Simulation summary

SiF2I2(ads) → SiFI2(ads) + F(ads) on NiSi(010) (Ni/Si termination, b < a < c) by r2SCAN+rVV10//rev-vdW-DF2 (remark: not checked against measurements) → reaction energy with each species adsorbed separately -1.39 eV
a-CaMgSi2O6, reaction Si-O + NH3 → Si-NH2 + H-O of one molecule with one Si-O bond, at one 1.62 Å bond picked for a low transition state, with the attacked Si bonded to 4 O, and the leaving O to 1 Si, 2 Mg and 1 Ca at angles of 77°, 96° and 147° to the bond by PBE0-D3(BJ) on r2SCAN+rVV10 geometries (remark: the same calculation in r2SCAN+rVV10 missed its lab check on reaction energies; a learned potential made the glass; other bonds change too; the search is unsure in glasses with a metal; the attacked bond doesn't fully break) → E(product) − E(empty glass) − E(free molecule) 0.64 eV
cyclo[CCHCHCHCHCH]* -> CHCHCHCHCHC* on Al/Ru-terminated RuAl(110) by RPBE//rev-vdW-DF2 (remark: not checked against measurements) → reaction energy with each species adsorbed separately -0.17 eV
CHCHCCHCHCHCO* → CHCHCCHCHCHC* + O* on Rh(100) by r2SCAN+rVV10//rev-vdW-DF2 (remark: not checked against measurements) → reaction energy with each species adsorbed separately 0.28 eV
conversion of adsorbed CHCHCHCC and adsorbed oxygen into adsorbed CCHCHCC and adsorbed OH on Ir(100) by RPBE//rev-vdW-DF2 (remark: not checked against measurements) → reaction energy with each species adsorbed separately 0.20 eV
surface reaction MoO(OH)Br2_ads → MoO2Br2_ads + H_ads on tetragonal MoSi2(110) terminated by both Mo and Si atoms by rev-vdW-DF2 (remark: this method puts whole depositions too far uphill) → reaction energy with each species adsorbed separately 0.02 eV
otherwise adsorbate-free Ge(001)-2×1 at −1.5% in-plane strain, reaction SiH3* → SiH2* + H* (decomposition of an adsorbed fragment; the group's H moves to a surface Ge atom that is two bonds from its site, and its Si atom bonds to a surface Ge atom that is two bonds from its site) at the two atoms of one dimer (Ge-SiH3 and Ge-H), in-plane supercell area 2.48 nm² by HSE06-D3(BJ)//r2SCAN+rVV10 (remark: not checked against measurements; a state with two lone dangling bonds may have a lower, spin-polarized form) → reaction energy, E(products) − E(reactants) 0.19 eV
surface dissociation step SiHI2* + * → SiI2* + H* on Si/Ti-terminated Ti5Si3(0001) by optB88-vdW//rev-vdW-DF2 (remark: not checked against measurements; the program warned about an electronic state) → reaction energy with each species adsorbed separately -0.93 eV
a-SiCN:H with 21 at.% H (modeled as Si46N32C26H28), reaction Si-C + HCl → Si-Cl + H-C of one molecule with one Si-C bond, cleavage of one 1.94 Å bond chosen for a low-lying transition state, between an attacked Si bonded to 2 N and 2 C and a leaving C bonded to 4 Si at 85°, 91° and 134° to the cleaved bond by r2SCAN+rVV10 (remark: this method missed its lab check on reaction energies; the glass is a bond-switching model; this glass's gap and easiest reactions may be those of defects) → E(product) − E(empty glass) − E(free molecule) -0.06 eV
otherwise uncovered (10-10) surface of GaN, reaction H2O(g) + CH3* → OH* + CH4(g) (exchange with a surface group; the molecule's H atom bonds to the surface group's C atom, and the rest of the molecule stays on the surface) at a surface Ga atom, neighbouring N site occupied by H, cell area 1.32 nm² by ωB97M-V//r2SCAN+rVV10 (remark: not checked against measurements) → reaction energy from separated reactants to separated products -0.78 eV
hydroxyl-terminated hexagonal La2O3(0001) with a surface OH density of 10.0 nm⁻², reaction O-H* + TiCl4 → O-TiCl3* + HCl (first ligand exchange), in-plane supercell area 1.20 nm² by r2SCAN+rVV10 (remark: not checked against measurements) → reaction energy from separated reactants to separated products -1.48 eV, reaction energy at the most stable site found, from separated reactants to separated products -2.40 eV, energy of the adsorbed products relative to the separated reactants, before desorption -1.62 eV, ΔE_des of the gaseous product 0.14 eV
surface dissociation step SiCl2* + * → SiCl* + Cl* on Co/Si-terminated CoSi2(110) by r2SCAN+rVV10//rev-vdW-DF2 (remark: not checked against measurements) → reaction energy with each species adsorbed separately -0.70 eV
amorphous SiO2 with one OH group to six Si (modelled as Si36O75H6), reaction Si-O + H2S → Si-SH + H-O of one molecule with one Si-O bond, at one 1.63 Å bond picked for a low transition state, with the attacked Si bonded to 4 O, and the leaving O to 2 Si at an angle of 136° to the bond by r2SCAN+rVV10 (remark: this method missed its lab check on reaction energies; the glass is a bond-switching model) → E(product) − E(empty glass) − E(free molecule) 0.40 eV
bare (10-10) face of AlN, reaction Zn(C2H5)2(g) → ZnC2H5* + C2H5* (dissociative adsorption; ZnC2H5 goes to the N atom and C2H5 to the Al atom) at two bonded surface atoms (bare Al and bare N), A_cell = 1.23 nm² by RPBE//r2SCAN+rVV10 (remark: not checked against measurements) → energy of reaction from isolated reactants to product -1.40 eV
reaction Si3H8* → SiH3SiH2* + SiH3* on Ru/Si-terminated CsCl-type RuSi(110) precovered with 3.1 PF3 per nm², slab cell with a surface area of 0.97 nm² by rev-vdW-DF2 (remark: not checked against measurements; an adsorbate has partly split; it may split as it lands) → reaction energy with each species adsorbed separately -1.08 eV
cleavage of CH3CH2I* into C2H5* and I* on Ru(0001) with 4.9 C2H5 per nm² preadsorbed, slab cell with a surface area of 1.02 nm² by rev-vdW-DF2 (remark: not checked against measurements; the layer has a lower arrangement that the search missed; the search may have missed a lower arrangement of the layer) → reaction energy with each species adsorbed separately -1.54 eV